SOGGA11 run on lead tetroxide (Pb3O4) (space group Pbam) finished: orientationally averaged effective hole mass (harmonic average) = 0.753 m0
GLLB-SC run on SrCaSnPbTe4 (space group P2/m) finished: orientationally averaged effective hole mass (harmonic average) = 0.367 m0
MS2 run on Cd6S2SeTe3 (space group Cm), -2% (001) biaxial strain finished: orientationally averaged effective hole mass (harmonic average) = 0.214 m0, elastic strain energy = 4.778 meV atom⁻¹, avg. in-plane stress (+ = tension) = -1.109 GPa
DFT-r2SCAN run on Ba2ScBiPb2O9 (space group Cmmm) finished: orientationally averaged effective hole mass (harmonic average) = 1.659 m0
DFT-r2SCAN run on Ag2ZnSiS2Te2 (space group Cm) finished: orientationally averaged effective hole mass (harmonic average) = 0.733 m0, relative energy vs. Fmm2 ordering = -22.14 meV atom⁻¹
DFT-PBEsol run on strontium hexafluorozirconate (SrZrF6) (space group Fm-3m), in the SrTiF6 lattice (remark: doubtful) finished: orientationally averaged effective hole mass (harmonic average) = 5.192 m0
GFN1-xTB (tight binding) run on silver zinc iodide (Ag2ZnI4) (space group Aem2) (remark: doubtful) finished: orientationally averaged effective hole mass (harmonic average) = 1.105 m0
DFT-r2SCAN run on barium molybdate(VI) (BaMoO4) (space group I4_1/a), under 16 GPa pressure (remark: doubtful) finished: orientationally averaged effective hole mass (harmonic average) = 2.656 m0
mBJ run on SnSiO4 (space group R3m) (remark: doubtful) finished: orientationally averaged effective hole mass (harmonic average) = 4.292 m0
GLLB-SC run on CaNaAuGeS4 (space group C2), -1.5% biaxial strain in the (010) plane finished: orientationally averaged effective hole mass (harmonic average) = 1.049 m0
DFT-HSE06 run on KLiPb2S3 (space group Cm) (remark: doubtful) finished: orientationally averaged effective hole mass (harmonic average) = 2.463 m0
rVV10 run on C3H6N8O6 (space group P-1) (remark: doubtful) finished: orientationally averaged effective hole mass (harmonic average) = 5.322 m0
rev-vdW-DF2 run on Pb2ZnO2Cl2 (space group C2/m) finished: orientationally averaged effective hole mass (harmonic average) = 1.042 m0
DFT-PBEsol run on Hf3TiS8 (space group R-3m) finished: orientationally averaged effective hole mass (harmonic average) = 0.288 m0
r²SCAN+D3(BJ) run on CH3F (space group P2_1/c) (remark: doubtful) finished: orientationally averaged effective hole mass (harmonic average) = 3.174 m0
DFT-r2SCAN run on Ag3TiF7 (space group R3m) (remark: doubtful) finished: orientationally averaged effective hole mass (harmonic average) = 3.655 m0
DFT-r2SCAN run on K2Hg2STeSe (space group Cm) (remark: doubtful) finished: orientationally averaged effective hole mass (harmonic average) = 0.440 m0
DFT-r2SCAN run on Ga2CS (space group P-4m2) finished: orientationally averaged effective hole mass (harmonic average) = 0.334 m0
DFT-PBEsol run on Ba3RhC3N3 (space group P63/m), -1.6% uniaxial strain along [11-20] finished: orientationally averaged effective hole mass (harmonic average) = 1.286 m0, elastic strain energy = 1.106 meV atom⁻¹, axial stress under uniaxial loading (tensile positive) = -0.896 GPa
HLE16 run on Li9NTe3 (space group Pm-3m) finished: orientationally averaged effective hole mass (harmonic average) = 0.763 m0, median of the optical transition energies = 6.072 eV
TPSS run on tetragonal perovskite potassium metaniobate, sheared by +3.6% between the [110] and [001] axes (remark: doubtful) finished: orientationally averaged effective hole mass (harmonic average) = 1.503 m0
DFT-r2SCAN run on pseudobrookite-type magnesium dititanate, sheared by +3.6% between the [010] and [100] axes finished: orientationally averaged effective hole mass (harmonic average) = 1.079 m0, elastic strain energy = 2.531 meV atom⁻¹, shear stress σ_s = 1.992 GPa
AK13 run on Sn2TiS4Se2 (space group P3m1) finished: orientationally averaged effective hole mass (harmonic average) = 0.647 m0
OFR2 run on CaLiBi (space group P4/nmm) finished: orientationally averaged effective hole mass (harmonic average) = 0.205 m0
DFT-r2SCAN run on Ag4InGaAl2S8 (space group Amm2) (remark: doubtful) finished: orientationally averaged effective hole mass (harmonic average) = 1.032 m0
optB86b-vdW run on tetragonal CHN (space group I4mm), at 4 GPa (remark: doubtful) finished: orientationally averaged effective hole mass (harmonic average) = 1.902 m0
LDA (VWN) run on zinc-blende BeS (space group F-43m), +1% biaxial strain in the (001) plane finished: orientationally averaged effective hole mass (harmonic average) = 0.496 m0
TASK run on PbLa2O4 (space group Cmcm) finished: orientationally averaged effective hole mass (harmonic average) = 1.212 m0
DFT-r2SCAN run on MgHg2Be2Te5 (space group R3m), under 1 GPa pressure finished: orientationally averaged effective hole mass (harmonic average) = 0.297 m0
DFT (LDA) run on Hf2CN4 (space group P-3m1), +1% (0001) biaxial strain finished: orientationally averaged effective hole mass (harmonic average) = 1.315 m0, elastic strain energy = 2.065 meV atom⁻¹, avg. in-plane stress (+ = tension) = 3.282 GPa
BLYP run on rh-indium sesquioxide finished: orientationally averaged effective hole mass (harmonic average) = 1.657 m0
DFT-HSE06 run on delafossite ScCuO2 (space group R-3m), ε_biax = +4.5% in the (11-20) plane, all other strains zero (remark: doubtful) finished: orientationally averaged effective hole mass (harmonic average) = 3.344 m0